rhombohedral LiPt<sub>2</sub>S<sub>3</sub> [R-3m, #166]; PBEsol; elastic constant C13 28.48 GPa; elastic constant C33 53.60 GPa; elastic constant C44 4.13 GPa; Poisson's ratio (Hill average) 0.366